Computed values

We ran RPBE//rev-vdW-DF2 on the surface reaction CH3N(CH)CH3_ads → N(CH3)2_ads + CH_ads at the Al/Ni-terminated (110) surface of NiAl and found that its activation barrier from the adsorbed reactant is 0.74 eV.

When the surface reaction CH3OH(ads) → CH2OH(ads) + H(ads) on Ru(0001) precovered with 1.3 ethylcyclopentadienyl groups per nm² (A = 1.59 nm²) is calculated with rev-vdW-DF2 (remark: this method missed its lab check on clean surfaces' barriers), the activation barrier from the adsorbed reactant is 0.74 eV and the reverse activation barrier from the separately adsorbed products is 0.98 eV.

When the surface reaction SiHN(CH3)2_ads → N(CH3)2_ads + SiH_ads at the Ni/Si-terminated (111) surface of NiSi is calculated with optB88-vdW//rev-vdW-DF2 (remark: the same calculation in rev-vdW-DF2 missed its lab check), the activation barrier from the adsorbed reactant is 0.21 eV.

We ran RPBE//rev-vdW-DF2 on the reaction MoH2Cp2* → MoH2(Cp)* + (Cp)* on Mo(110) precovered with 1.7 (Cp) per nm² (A = 1.75 nm²) (remark: the barrier may be far too high, as the path may not begin at the reactant's lowest pose) and found that its activation barrier from the adsorbed reactant is 0.81 eV and its energy of the transition state relative to the gas-phase reactant is -0.51 eV.

We ran rev-vdW-DF2 on the fragmentation of the cyclic adsorbate CH(SiCl3)CHCHCHCH into Cp and SiCl3 adspecies on the silicon-terminated (112) facet of tetragonal MoSi2 (remark: this method missed its lab check; the saddle is mainly another motion than the bond's breaking) and found that its activation barrier from the adsorbed reactant is 1.64 eV and its energy of the transition state relative to the gas-phase reactant is -0.28 eV.

We ran rev-vdW-DF2 on CNH(ads) → CN(ads) + H(ads) on the Cu(111) surface (remark: this method missed its lab check) and found that its activation barrier from the adsorbed reactant is 0.97 eV.

We ran RPBE//rev-vdW-DF2 on the reaction SiH3CH3* → SiH2CH3* + H* on Si-terminated C54-TiSi2(111) (remark: only an estimate, as no saddle converged; the reactant is unbound in this method, so this means little) and found that its activation barrier from the adsorbed reactant is 0.10 eV.

We ran rev-vdW-DF2 on SiF2N(CH3)2_ads → SiFN(CH3)2_ads + F_ads on silicon-terminated TaSi2(10-12) (remark: this method missed its lab check) and found that its activation barrier from the adsorbed reactant is 1.14 eV.

When the reaction WO(C2H5)Cl3* → WO(C2H4)Cl3* + H* on W(110) is calculated with RPBE//rev-vdW-DF2, the activation barrier from the adsorbed reactant is 0.93 eV.

We ran optB88-vdW//rev-vdW-DF2 on dissociation of adsorbed SiF3I into adsorbed SiF3 and an adsorbed I atom on Ni-terminated δ-Ni2Si(100) (axes b < a < c) (remark: the same calculation in rev-vdW-DF2 missed its lab check; DFT didn't follow the whole path) and found that its activation barrier from the adsorbed reactant is 0.33 eV and its energy of the transition state relative to the gas-phase reactant is -0.52 eV.

We ran RPBE//rev-vdW-DF2 on the migration of the cyclo[C(CHCH3)CHCHCHCH] ligand from Rh(cyclo[C(CHCH3)CHCHCHCH])(cod)* onto the Rh(111) surface, leaving Rh(cod)* (cod: 1,5-cyclooctadiene) and found that its activation barrier from the adsorbed reactant is 0.03 eV.

We ran RPBE//rev-vdW-DF2 on the reaction Al(hfac)Cl* → Al(hfac)* + Cl* on Al-terminated θ-CuAl2(001) (hfac: hexafluoroacetylacetonate) (remark: the top lies below the separated reactants or products) and found that its activation barrier from the adsorbed reactant is 0.71 eV.

When CH2NH(a) → CH2(a) + NH(a) on the iridium (111) surface is calculated with RPBE//rev-vdW-DF2, the activation barrier from the adsorbed reactant is 1.43 eV and the energy of the transition state relative to the gas-phase reactant is 0.44 eV.

When the reaction Sc(C2H4)Br2* → ScBr2* + C2H4* on Al/Sc-terminated Al3Sc(111) is calculated with rev-vdW-DF2 (remark: this method missed its lab check), the activation barrier from the adsorbed reactant is 0.49 eV.

We ran optB88-vdW//rev-vdW-DF2 on the surface reaction C2H5_ads → CH3_ads + CH2_ads at the Hf/N-terminated (100) surface of HfN (remark: the same calculation in rev-vdW-DF2 missed its lab check; the program warned about an electronic state) and found that its activation barrier from the adsorbed reactant is 1.80 eV.

When the reaction AlH2(Me-amd)* → AlH(Me-amd)* + H* on Al-terminated RuAl(100) (Me-amd: N,N'-dimethylacetamidinate) is calculated with RPBE//rev-vdW-DF2, the activation barrier from the adsorbed reactant is 1.09 eV and the energy of the transition state relative to the gas-phase reactant is -0.23 eV.

We ran optB88-vdW//rev-vdW-DF2 on Ta(NH3)F5* dissociation to Ta(NH3)F4* + F* over ε-TaN(10-11) with N termination (remark: the same calculation in rev-vdW-DF2 missed its lab check) and found that its activation barrier from the adsorbed reactant is 0.25 eV.

When Al(C2H5)Br_ads → Al(C2H5)_ads + Br_ads on aluminum-terminated Al3Ti(110) is calculated with optB88-vdW//rev-vdW-DF2 (remark: the same calculation in rev-vdW-DF2 missed its lab check; the top lies below the separated reactants or products), the activation barrier from the adsorbed reactant is 0.15 eV.

We ran RPBE//rev-vdW-DF2 on SiHOC(CH3)(CHC(CH3)(O))(a) fragmentation to acac(a) + SiH(a) on (011)-oriented, Si-terminated RhSi (MnP type, axes chosen so that b < a < c) (acac: acetylacetonate) and found that its activation barrier from the adsorbed reactant is 1.24 eV.

We ran rev-vdW-DF2 on the reaction Mo(N(CH3)2)3(NH2)* → Mo(N(CH3)2)3(NH)* + H* on Mo/N-terminated β-Mo2N(001) (remark: this method missed its lab check) and found that its activation barrier from the adsorbed reactant is 0.89 eV.

We ran optB88-vdW//rev-vdW-DF2 on CHNH2* → CHNH* + H* on Al/Co-terminated CoAl(110) (remark: the same calculation in rev-vdW-DF2 missed its lab check) and found that its activation barrier from the adsorbed reactant is 0.82 eV.